Computed values

Task: estimate the r2SCAN result for Ru at the Σ5 (310)[001] symmetric tilt grain boundary in fcc Ir (substituting for Ir 1.8 Å from the boundary plane, one solute atom per 0.94 nm²) (remark: this method missed its lab check).
Answer: segregation energy from a substitutional site in bulk Ir (negative if bound) 0.13 eV

Q: What does r2SCAN give for interfacial Cl at coincident Ir(111)/TiN(001) (substitution at the most compressed Ir site, coverage one solute per 1.02 nm², 16 and 11 surface cells matched, relative rotation 4.3°, TiN strained 3.6% and 0.3%) (remark: not checked against measurements; an idealized interface, with no sites tried inside the TiN)?
A: The segregation energy from a substitutional site in bulk Ir (negative if bound) is -0.77 eV.

Task: estimate the r2SCAN result for Al at the coincidence interface of Ir(111) with Ta-terminated WC-type TaN(0001) (substituting on the most compressed Ir site, one solute atom per 1.02 nm², matched at 16:13 surface cells, rotated by 13.9°, TaN strained by 2.7% and 2.7%) (remark: not checked against measurements; an idealized interface, with no sites tried inside the TaN).
Answer: segregation energy from a substitutional site in bulk Ir (negative if bound) 0.05 eV